Calculated properties

BiGaO3(001) [Pcca] covered by Bi2GeO5(100) [Cmc21]; r2SCAN+rVV10 with HSE06 band edges (remark: this method missed its lab check); conduction offset (film less substrate): -0.66 eV
Te(10-10) [P3121] covered by K3Bi(10-10) [P63/mmc]; r2SCAN+rVV10 with HSE06 band edges (remark: this method missed its lab check); conduction offset (film less substrate): 0.09 eV
Y2CoIn [P4/mmm]; r2SCAN + spin-orbit coupling; magnetic anisotropy constant: -0.13 MJ/m³; magnetic anisotropy energy: -0.074 meV per magnetic atom
CoFeCr4S8 [F-43m]; r2SCAN; magnetic moment: 0.36 μB/atom
FeCo2AlC [P4/mmm, No. 123]; r2SCAN + spin-orbit coupling; orbital moments (spins along c, Co): 0.017 μB; orbital moments (spins along [1 −1 0], Fe): 0.026 μB
V2CrZn [P4/mmm, No. 123]; r2SCAN (remark: The state that began with all its spins parallel has lost its moments, and lies 8.9 meV per spin above this order in r2SCAN, which is far less than parallel spins do in the model. So its spins don't follow the model, and none of these values can be relied on); Neel temperature: 214 K; mean field temperature: 250 K; Curie Weiss temperature: 17 K; magnon bandwidth: 224 meV; fastest magnon speed: 59 km/s
Y2OBr3 [C2/m, No. 12]; r2SCAN+rVV10 shifted to the HSE06 gap; direct absorption at 589 nm: 11 per μm
Sr3SbBO3 [P63/mmc, No. 194], nitrogen substitutional on oxygen; DD-RSH-CAM (remark: further charges may be stable); transition level above valence band (0/-1): 0.87 eV; transition level below conduction band (0/-1): 2.64 eV
IrAs3 [Im-3, No. 204], nitrogen substitutional on arsenic; HSE06; transition level above valence band (-1/-2): 0.27 eV; transition level below conduction band (-1/-2): 0.49 eV
Pb(111) contact to PtSe2 monolayer; r2SCAN+rVV10; change of vacuum level on adding the sheet: 0.948 eV
IrCuAl2 [Cmme, No. 67]; r2SCAN; field gradient Vzz (Ir): -6.51 ×10²¹ V/m²; field gradient's asymmetry (Ir): 0.69; quadrupole coupling size (Ir): 128 MHz; highest NQR line (Ir): 69.0 MHz
RuIrS4 [P21/c]; r2SCAN; field gradient Vzz (Ir): 5.54 ×10²¹ V/m²; field gradient's asymmetry (Ir): 0.54
KAuZrTe2Se [P21/m], 197Au Mössbauer spectrum; r2SCAN+rVV10; quadrupole splitting (Au): 0.47 mm/s; field gradient Vzz (Au): 4.39 ×10²¹ V/m²; field gradient's asymmetry (Au): 0.02
Y4Ir3Ge [Pmm2, No. 25]; r2SCAN; field gradient's asymmetry (Ge): 0.24
chalcopyrite AgGaSe2, using the r²SCAN-relaxed structure; G0W0@PBE; calculated band gap: 1.36 eV [observed: band gap = 1.85 eV (chalcopyrite)]
Sr2RuTaO6 [C2/m, No. 12]; r2SCAN; spin wave stiffness: 826 meV Å²; exchange stiffness: 2.6 pJ/m
FeNi6Cu [P-6m2, No. 187]; r2SCAN + spin-orbit coupling; orbital moments (spins along c, Fe): 0.054 μB; orbital moments (spins along a, Fe): 0.052 μB
Lu6RuO12 [R-3]; HSE06; calculated band gap: 0.48 eV
Y3ZnGe2 [Pnma, No. 62]; r2SCAN; magnetic moment: 0.00 μB/atom
HfFeSi [Pnma]; r2SCAN + spin-orbit coupling; orbital moments (spins along b, Hf): -0.032 μB; orbital moments (spins along b, Si): -0.003 μB; orbital moments (spins along a, Hf): -0.031 μB; orbital moments (spins along a, Fe): 0.092 μB; orbital moments (spins along a, Si): -0.001 μB
CoIr [I41/amd, No. 141]; r2SCAN + spin-orbit coupling; orbital moments (spins along a, Co): 0.098 μB
ErAu/AlGaN2(10-10) metal-semiconductor junction; r2SCAN; interface energy: 0.21 J/m²
Hf3SiO8 [I-42m, No. 121], hafnium-on-silicon antisite defect, under the most favorable growth conditions for the defect; r2SCAN with HSE06 band edges (remark: further charges may be stable); formation energy with Fermi level in mid gap: 0.55 eV
Ca6HfO8 [Fm-3m, No. 225], nitrogen substitutional on oxygen, Wyckoff 24e, fractional coordinates (0.22, 0, 0), defect formation energy minimized over allowed chemical potentials; r2SCAN with HSE06 band edges; formation energy with Fermi level at valence band top (charge +2): 0.24 eV; formation energy with Fermi level at valence band top (charge +1): 1.06 eV
NdAu2Si2 [I4/mmm, No. 139]; r2SCAN; field gradient Vzz (Au): -11.9 ×10²¹ V/m²; field gradient's asymmetry (Au): 0.00; quadrupole coupling size (Au): 158 MHz; highest NQR line (Au): 79.0 MHz; field gradient Vzz (Si): 0.51 ×10²¹ V/m²
FeRh4Al3 [P4/mmm, No. 123]; r2SCAN + spin-orbit coupling; magnetic anisotropy constant: -0.25 MJ/m³; magnetic anisotropy energy: -0.17 meV per magnetic atom
SrIrIn3Ga [Pmma, No. 51]; r2SCAN; field gradient Vzz (Ir): -2.99 ×10²¹ V/m²; field gradient's asymmetry (Ir): 0.81
TlAuSnS3 [P21/m, No. 11]; r2SCAN+rVV10; field gradient Vzz (Au): -48.4 ×10²¹ V/m²; field gradient's asymmetry (Au): 0.03; quadrupole coupling size (Au): 640 MHz; highest NQR line (Au): 320 MHz
Ta2Rh3Pt3 [Pmmm, No. 47]; r2SCAN; field gradient Vzz (Ta): 0.51 ×10²¹ V/m²; field gradient's asymmetry (Ta): 0.50; quadrupole coupling size (Ta): 39.2 MHz; highest NQR line (Ta): 8.20 MHz
Na2CuHgCl6 [P1, No. 1]; r2SCAN+U+rVV10; field gradient Vzz (Hg): -39.7 ×10²¹ V/m²; field gradient's asymmetry (Hg): 0.07
BaCu2O2 [I41/amd, No. 141], interstitial barium, under the most favorable growth conditions for the defect; r2SCAN with HSE06 band edges (remark: further charges may be stable); formation energy with Fermi level at valence band top (charge +2): -0.10 eV; formation energy with Fermi level at valence band top (charge +1): 2.39 eV; formation energy with Fermi level at valence band top (charge 0): 4.93 eV
BaAl2Sb2O7 [R32, No. 155]; r2SCAN; rms displacement at 298 K (O, c): 0.125 Å; rms displacement at 298 K (O, perpendicular to c): 0.118 Å